Simulation summary

Q: What does DD-RSH-CAM give for an interstitial Cl atom in zirconia (Pca21, no. 29) (remark: this charge state isn't settled)?
A: The nearest-neighbour Cl–Zr distance, charge state -5 is 2.44 Å.